Sc₂AgGa₂ (C2/m) by HSE06 hybrid DFT -> calculated energy gap 0.00 eV
Ba₂SrMg (P4mm), (110) face, d_slab = 15.0 Å by DFT-LDA -> density of electronic states g(E) within roughly 0.2 eV on either side of the Fermi level 1.001 states/eV per atom
Ti3AlC2 (P63/mmc), Sb substituting for Ti (3-fold site), 1 in 24 by PET-OMat-S (machine-learned potential) -> ΔE_sub 4.32 eV
NbRuCo, (11-20)-cut slab, ca. 8 Å thick, outermost cobalt exchanged for nickel by HSE06 hybrid DFT -> calculated energy gap 0.00 eV
BaHOCl (Pnma), (010) surface, 9.5 Å film by vdW-DF-cx -> calculated energy gap 5.13 eV
MgHf₂Ir₃ (P4/mmm), (101) face, d_slab = 9.0 Å by DFT-LDA -> density of electronic states g(E) within roughly 0.2 eV on either side of the Fermi level 0.528 states/eV per atom
In₃Zn₂Ga₁₀P₁₅ (P1), near configuration by r2SCAN meta-GGA (remark: doubtful) -> energy change ΔE on forming the pair from isolated defects 0.058 eV
LaYGa2 (P4/mmm), (110) surface, 15.3 Å film by DFT (PBEsol) -> specific surface energy 1.05 J/m2
Mg₂GaBiO₆ (R3), neutral missing bismuth atom (VBi), 40-atom host supercell by DFT (PBEsol) -> M_tot per cell 5.001 μ_B, largest single-site spin moment (m_max) 0.560 μ_B
Zr₃RuO, (110)-cut slab, thickness t ≈ 9 Å (ordered-cell indices) by DFT (PBEsol) -> density of electronic states g(E) within roughly 0.2 eV on either side of the Fermi level 0.789 states/eV per atom
MgLu₂TiO₆ (P2₁/c) by r2SCAN meta-GGA -> ΔEf -3.56 eV per atom
Ga₃AlPSb₃, (11-20)-cut slab, thickness t ≈ 8 Å (ordered-cell indices), Bi substitution at the outermost Sb sites by DFT (PBEsol) -> ionisation energy 4.54 eV
Pb₄S₃Se (P2₁/m), (100) face, d_slab = 7.9 Å by DFT (PBEsol) -> electron affinity 3.43 eV
Sc2Hf2Co3 (R-3m) by DFT (PBEsol) -> density of electronic states g(E) within roughly 0.2 eV on either side of the Fermi level 0.578 states/eV per atom, modulus of rigidity (Hill average) 55.61 GPa, Young's modulus E in the Hill approximation 146.1 GPa, C11 196.6 GPa, C12 88.89 GPa, C13 102.8 GPa
Pb2SeO4F2 (C2/c), (001) surface, 8.3 Å film by HISS -> calculated energy gap 5.82 eV
Ru3Co2Ni2 (Cm) by DFT (PBEsol) -> density of electronic states g(E) within roughly 0.2 eV on either side of the Fermi level 1.346 states/eV per atom, spin polarization near the Fermi level -8.25 %, modulus of rigidity (Hill average) 144.7 GPa, Young's modulus E in the Hill approximation 368.9 GPa, largest single-site spin moment (m_max) 0.954 μ_B, Poisson's ratio from the Hill-averaged bulk and shear moduli 0.275